Simulation summary

Calculations on [Sb(C3H2O4)(OH)4]− in water (octahedral, singlet, ligand bound by 2 carboxyl O; ligand, in any protonation state: malonate) with B3LYP-D4/C-PCM with no outer waters yield an internuclear distance between the most positively charged H and the O bonded to it of 0.972 angstrom, a vibrational zero-point energy of 282.9 kJ/mol and a coordination number of Sb of 6. Calculations on the elementary step BH3* → BH2* + H* on F-covered Rh(111) with 11.9 preadsorbed F atoms per nm² (cell cross-section 1.01 nm^2) with harmonic transition-state theory on RPBE//rev-vdW-DF2 yield a log₁₀ of the forward rate constant kf (s⁻¹) at 200 °C of 10.0, a log₁₀ of the forward rate constant kf (s⁻¹) at 300 °C of 10.6, a log₁₀ of the forward rate constant kf (s⁻¹) at 400 °C of 11.0 and a 300 °C reverse rate constant per site at unit coverages, log10(k/s⁻¹) of 12.5. Calculations on the elementary step Mo(cyclo[CCHCHCHCHCH])(C6H6)* → Mo(C6H6)* + cyclo[CCHCHCHCHCH]* over Mo5Si3(110) with Si termination with optB88-vdW//rev-vdW-DF2 (remark: this method puts whole depositions too far uphill) yield a reaction energy at infinite separation of the adsorbed species of -0.58 eV. Calculations on CHCCHCC* → CHCC* + CHC* on the Al/Ir-terminated IrAl(110) surface with 15.6 preadsorbed Al atoms/nm² (cell cross-section 1.02 nm^2) with optB88-vdW//rev-vdW-DF2 (remark: not checked against measurements; the surface itself rearranges; the products may have a lower form, or attract) yield a reaction energy at infinite separation of the adsorbed species of 0.98 eV. Calculations on an O atom (bonded to 1 Ga and 2 Zn; 3.70 Å from the defect) at interstitial H (charge -1; as H on metal; nearest metals Zn at 1.6 Å, Ga at 2.9 Å, Zn at 3.0 Å, Zn at 3.2 Å and Ga at 3.4 Å) in amorphous Ga-Zn oxide (Ga:Zn = 1:2) with r²SCAN (remark: not checked against measurements; a learned potential made the glass; usually not the lowest form at this charge; without the cell's charged background, about 0.2 eV higher per unit of positive charge; with the core hole its sign may differ) yield an O 1s binding energy shift without final-state effects, relative to the O average in the defect-free film of 0.24 eV and a ΔEB(O 1s, initial state) with respect to the same site in the defect-free cell of -0.12 eV. With HSE06 on r2SCAN geometries, we obtain for an O atom (bonded to 4 In at 2.12 to 2.24 Å) in amorphous indium zinc oxide with an atomic In:Zn ratio of 5:1 (defect-free, melt-quenched sample 6) (remark: such values missed their lab check; a learned potential made the glass) a ¹⁷O QCC (C_Q) of -2.28 MHz. With r2SCAN with a full core hole, we obtain for the O atom (of those within 4 Å) whose 1s level changes most at an O vacancy (charge 0) in amorphous phase of InGaZnO4 (270 K/ps quench) (remark: such values missed their lab check; a learned potential made the glass; some sites may ionize in a larger cell; some sites aren't minima in HSE06; some sites include a lasting rearrangement of the glass) a 1σ spread in the O K-edge centroid shift across 32 sites of 0.20 eV, a site-averaged oxygen K-edge X-ray absorption centroid shift (3 sites bonded to 2 gallium and 1 zinc atoms, each referenced to the same atom without the defect) of 0.15 eV, a mean O K-edge center-of-mass shift with respect to the defect-free structure at the same site, 3 sites bonded to 2 In, 1 Ga and 1 Zn of 0.02 eV, a site-averaged oxygen K-edge X-ray absorption centroid shift (3 sites bonded to 2 indium and 2 zinc atoms, each referenced to the same atom without the defect) of -0.01 eV, a shift of the O K-edge absorption centroid relative to the same atom without the defect, mean over the 4 sites bonded to 3 In of -0.04 eV and a mean O K-edge center-of-mass shift with respect to the defect-free structure at the same site, 3 sites bonded to 1 In, 1 Ga and 1 Zn of -0.08 eV. With RPBE//rev-vdW-DF2, we obtain for Pt(CH3)3Cp adsorbed on Si-terminated PtSi(011) (axes b < a < c) precovered with 5.7 Cl per nm² (cell cross-section 1.58 nm^2) (remark: the same calculation in rev-vdW-DF2 missed its lab check on clean surfaces; it binds differently on the clean surface) a coverage-induced change in adsorption energy from the clean surface (positive if weaker) of 0.14 eV. With GGA-PBEsol, we obtain for Ir on W's site at the 1/2⟨111⟩ 71° mixed dislocation in wolfram (W) [Im-3m, cubic] (slip vector 1/2⟨111⟩ on (110), line sense along ⟨111⟩, one defect per 8.2 Å of dislocation length) a nearest-neighbor distance of Ir at the dislocation core of 2.49 angstrom, a net charge of Ir at the dislocation core from Löwdin population analysis of 0.30 e, a distance from the dislocation core center to the most stable site of 1.3 angstrom and an excess Voronoi volume of the lowest-energy site, evaluated in the undecorated dislocation core of -3.1 %. Calculations on the Pt-C pair (Pt on Ni's site and C off-centre on a vacant Ni site) in NiSi [Pnma] (MnP type structure, 96-site supercell, 3.47 Å apart, on lattice sites 3.34 Å apart, sharing 1 host neighbour, C beside 4 Si and 1 Ni) with r²SCAN yield a V_rel(pair) − ΣV_rel(isolated defects) of 0.0 Å^3, a greatest distance moved by a host atom of 0.62 angstrom, a q_Bader(Pt) of -1.65 e, a closest Pt-Si contact of 2.37 angstrom, a distance of the platinum atom from its nominal lattice position of 0.03 angstrom and a q_Bader(C) of -2.55 e. Calculations on Os_Zr in monoclinic zirconium(IV) oxide [P2_1/c, monoclinic] (charge 0, spin 1, about C1 symmetry, nucleus: Zr with 7 O at 2.05 to 2.26 Å, 3.19 Å from the atom with the most spin) with PBEsol on HSE06 geometries (remark: hardly checked against measurements for such a metal; the isotropic part lacks core polarization) yield a b(⁹¹Zr) (axial hf coupling, A∥ = a + 2b) of -0.95 MHz. With rev-vdW-DF2, we obtain for Mg in place of one Si atom 5.3 Å below the Si-terminated ZrSi2(021) surface (axes c < a < b) (remark: this method missed its lab check on pure metals) an E_sub (Mg replacing Si, solid Mg and Si as references) of 1.22 eV. With DD-RSH-CAM, we obtain for bromine on the arsenic site in luzonite-type Ga3AlAs4 (chemically ordered alloy) an E(+2/0) - E_VBM of 1.48 eV and an E_CBM - E(+2/0) of 0.41 eV. With HSE06 ΔSCF on r2SCAN geometries, we obtain for Ga on Ti's site next to interstitial H in rutile TiO2 [P42/mnm] (charge 0, atom: O with 1 H at 0.98 Å, 1 Ga at 2.03 Å and 2 Ti at 2.13 to 2.14 Å, 1.0 Å from the defect) (remark: such values missed their lab check) an O 1s binding energy shift with respect to the pristine bulk of 1.77 eV. Calculations on a Si dangling bond with two Si back bonds and one O back bond near the Si(001)/HfO2 interface after S addition (distance from interface 1 0.5 Å, within Si, upper (001) face adjoining HfO2) with HISS (remark: one site in one model; the site was built around H, so may be tight; a lower structure may be missing; the passivant also bonds to other atoms; the defect moves or rebonds away from this site; not checked against measurements) yield a sulfur binding energy (positive when bound, relative to the free atom) for a charge-conserving reaction at q = +1 of 3.89 eV and a S binding energy with respect to the isolated atom, Fermi energy at the valence-band edge of Si (positive if binding is favourable) of 3.89 eV. Calculations on Re_Al in magnesium aluminium oxide spinel [Fd-3m, cubic] with r²SCAN yield a nearest-neighbour Re–O distance, charge state +2 of 1.97 angstrom, a Re off-site displacement, q = +2 of 0.00 angstrom, a nearest-neighbour Re–O distance, charge state +1 of 2.03 angstrom, a Re off-site displacement, q = +1 of 0.00 angstrom, a nearest-neighbour Re–O distance, charge state 0 of 2.08 angstrom and a Re off-site displacement, q = 0 of 0.00 angstrom.